With DFT (PBEsol), we obtain for Li2InSn (Fm-3m) (at 4 GPa) (remark: without LO-TO splitting) a maximum zone-center phonon frequency (no LO-TO splitting) of 329 cm^-1.